compound; system; functional; remark; result
(101) surface of α-cristobalite SiO₂ with a single-silanol density of 4.9 nm⁻²; etch step (*O)SiF3 + HCl(g) → *OH + SiClF3(g) (HCl breaking the last Si-O back bond), 1.63 nm² cell; r²SCAN+rVV10; -; "ΔE_ZPE, adsorbed reactant to TS 0.03 eV; change in zero-point energy from the separated reactants to the transition state 0.09 eV; change in zero-point energy upon adsorption, before reaction 0.06 eV; ΔZPE of reaction (isolated reactants to isolated products) 0.10 eV"
underdense amorphous InGaZnO₄ of density 5.24 g/cm³; "Ga atom (bonded to 4 O; 3.21 Å from the defect) at an O vacancy holding one H (charge -1; as H on metal; the missing O was bonded to 2 Ga and 1 Zn; nearest metals Ga at 2.0 Å, Ga at 2.2 Å, In at 2.6 Å, Zn at 2.6 Å and Ga at 3.3 Å)"; r2SCAN; "not checked against measurements; a learned potential made the glass; it may ionize in a larger cell; metals trap two of the electrons, and in HSE06 such forms are almost never as stable as charge +1; without the cell's charged background, about 0.2 eV higher per unit of positive charge; with the core hole its sign may differ"; "initial-state Ga 1s core-level binding energy shift relative to the Ga average in the defect-free film 0.03 eV; defect-induced initial-state shift in the Ga 1s binding energy of the same atom 0.20 eV"